Calculated properties

[PET-MAD-S 1.6 (machine-learned potential)] ordered Cd0.25Zn0.75Se (P-4m2, #115): volume per atom = 24 Å^3/atom
[MS1] Ba2 Hf1 O6 Zr1 (Fm-3m, #225), at 20 GPa: volume per atom = 13 Å^3/atom